- InGaZnO4 (amorphous, surface OH: 6.9 nm⁻²), band of the Ga-O stretch of OH bonded to Ga (mixed with the bend of OH bonded to two Zn; the lower in wavenumber of 2 such; 2 modes per cell) at the reacting site before the step O-H* + MoO2Cl2 → O-MoO2Cl* + HCl, cell area 1.2 nm²: PBEsol (remark: not checked against measurements; one small patch, and a learned potential made the glass) out-of-plane IR intensity per cell 31 km/mol
- Si0.5Ge0.5(100)-(2×1), with one H on each dimer atom, band of the Ge-H stretch of GeH bonded to Ge and two Si (one mode per cell) at the reacting site after the step Si-H* + Hf(NEtMe)4 → Si-Hf(NEtMe)3* + HNEtMe, 1.2 nm² cell: PBEsol (remark: not checked against measurements; one random arrangement of the alloy; the product may have lower forms; rough, from few k-points) IR intensity per cell summed over both in-plane directions 130 km/mol
- amorphous SiO2 with 4.1 OH per nm², band of the O-H stretch of hydrogen-bonded OH bonded to Si (the highest in wavenumber of 3 such; one mode per cell) at the reacting site after the step O-H* + SiMe3(OEt) → O-SiMe2(OEt)* + CH4, 1.5 nm² cell: rev-vdW-DF2 (remark: not checked against measurements; one small patch, and a learned potential made the glass; the product may have lower forms) out-of-plane IR intensity per cell 10 km/mol
- amorphous Si3N4 with 4.3 NH2 and 4.3 NH per nm², band of the antisymmetric Si-N stretch of N bonded to three Si (mixed with the skeletal bend at Si bonded to four N and Si; one mode per cell) at the reacting site after the step N-H* + SiMe3(NMe2) → N-SiMe3* + HNMe2, 1.2 nm² cell: PBEsol (remark: not checked against measurements; one small patch, and a learned potential made the glass; the product may have lower forms; rough, from few k-points) IR intensity per cell summed over both in-plane directions 57 km/mol
- aminated monoclinic HfO2(001) with 3.8 bridging NH2 and 3.8 bridging OH per nm², band of the O-H stretch of hydrogen-bonded OH bonded to two Hf (the lower in wavenumber of 2 such; one mode per cell) at the reacting site after the step N-H* + MoO2Cl2 → N-MoO2Cl* + HCl, cell area 1.1 nm²: PBEsol (remark: not checked against measurements; the product may have lower forms) out-of-plane IR intensity per cell 1.4 km/mol
- Cl-capped (001) face of silicon with 2×1 periodicity, band of the symmetric Si-Cl stretch of Cl bonded to Si (mixed with the Si-Si stretch of Si bonded to three Cl and Si; motion of the slab's own bonds; one mode per cell) at the reacting site after the step SiCl2(g) + Cl* → SiCl3* (at a surface Si atom), cell area 2.4 nm²: rev-vdW-DF2 (remark: not checked against measurements; the product may have lower forms; less sure, as it couples to atoms that were held) out-of-plane IR intensity per cell 3.0 km/mol
- ZrO2(-111) (monoclinic, hydroxylated, 4.5 bridging OH/nm²), band of the Zr-O stretch of OH bonded to Hf and Zr (one mode per cell) at the reacting site after the step O-HfCl3* + H2O → O-HfCl2(OH)* + HCl (earlier: HfCl4 binds at O-H and loses Cl as HCl), cell area 1.3 nm²: PBEsol (remark: not checked against measurements; the product may have lower forms; less sure, as it couples to atoms that were held) out-of-plane IR intensity per cell 3.3 km/mol
- pristine Ru(0001), band of the antisymmetric deformation of CH3 bonded to N (the lower in wavenumber of 2 such; 2 modes per cell) at the reacting site before the step SiMe3* → SiMe2* + Me* (earlier: SiMe3(NMe2) dissociates at its bond to NMe2), cell area 1.0 nm²: PBEsol (remark: not checked against measurements) out-of-plane IR intensity per cell 0.0 km/mol